Crystal & System & Method & Shortest B-C distance [Å] & B-O distance [Å] & B-N distance [Å] \\
\hline
gaseous BMe2(dmae)⁺ & doublet, in loosely held pieces, cation of: (2-dimethylaminoethoxy)dimethylborane & ωB97X-D3(BJ) & 1.548 & 1.339 & 1.576 \\